bare monoclinic HfO2(-111), surface O atom (bonded to 2 Hf, and to Al of the adsorbate; level with the adsorbate-free surface's top heavy atom) beside intact adsorbed AlMe3, coverage 0.76 per nm² by r²SCAN on r²SCAN+rVV10 geometries -> ground-state Bader charge of O -1.42 e, Bader atomic charge q(O) in the core-hole final state, hole charge counted -0.85 e
hydroxylated m-ZrO2(-111) slab with 4.5 bridge-bonded OH per nm² of surface, O atom (bonded to S) of intact adsorbed MeSO3H, coverage 0.75 per nm² by r²SCAN on r²SCAN+rVV10 geometries (remark: at best metastable, as a reacted form is lower; a bond of the surface opens) -> ground-state Bader charge of O -1.32 e, Bader atomic charge q(O) in the core-hole final state, hole charge counted -0.72 e, adsorbate Bader electron gain in the core-hole state (overstates charge transfer) 0.11
unfunctionalized (10-10) face of ZnO in the wurtzite structure, O atom (bonded to Mo, and to Zn of the surface) of intact adsorbed MoO2Cl2, coverage 0.75 per nm² by r²SCAN on r²SCAN+rVV10 geometries (remark: partly dissociated, with a bond stretched by over 18%; at best metastable, as a reacted form is lower; less sure, as electrons probably drifted into a level that the hole pulls down) -> Bader atomic charge q(O) in the core-hole final state, hole charge counted -0.63 e, adsorbate Bader electron gain in the core-hole state (overstates charge transfer) 0.35
α-Al2O3 in R-3c, yttrium-lanthanum pair (Y_Al–La_Al), charge 0, atom: O with 2 Al at 1.80 to 1.92 Å, 1 La at 2.15 Å and 1 Y at 2.22 Å, 2.1 Å from the defect by r2SCAN meta-GGA -> ground-state Bader charge of O -1.52 e, defect-induced change in the Bader charge on oxygen 0.15 e
beta-Ga2O3, oxygen-hafnium pair (O_i–Hf_Ga), charge -1, on the Ga site with 6 O at 1.94 to 2.07 Å, atom: O with 2 Ga at 1.91 to 1.92 Å, 1 Hf at 2.04 Å and 4 O at 2.28 to 2.47 Å, part of the defect by r2SCAN meta-GGA -> ground-state Bader charge of O -1.27 e
anatase TiO2(001) hydroxylated to 4.7 terminal OH groups/nm², surface O atom (bonded to H and Ti, and to Zr of the adsorbate; 0.3 Å above the adsorbate-free surface's top heavy atom) beside the adsorbed product of the step O-H* + ZrCl4 → O-ZrCl3* + HCl, coverage 0.78 per nm² by r²SCAN on r²SCAN+rVV10 geometries (remark: the real surface's full reconstruction is left out; the product may have lower forms) -> ground-state Bader charge of O -1.24 e, Bader atomic charge q(O) in the core-hole final state, hole charge counted -0.84 e
amorphous SiO2 with 4.1 OH per nm², surface O atom (bonded to Si, and to Si of the adsorbate; 0.3 Å below the adsorbate-free surface's top heavy atom; one of 2 alike) beside the adsorbed product of the step O-H* + O-SiF3* → (O)2SiF2* + HF (earlier: SiF4 binds at O-H and loses F as HF), coverage 0.69 per nm² by r²SCAN on r²SCAN+rVV10 geometries (remark: one small patch, and a learned potential made the glass; the surface is metastable, as it has a lower form; the product may have lower forms) -> ground-state Bader charge of O -1.60 e, Bader atomic charge q(O) in the core-hole final state, hole charge counted -0.88 e, full span of initial-state O 1s XPS shifts within the set of like atoms (highest − lowest) 0.17 eV